## Bi2InTe3Cl3 (space group Cm, #8)
r2SCAN+rVV10 results
magnetic moment per atom: 0.00 Bohr magnetons per atom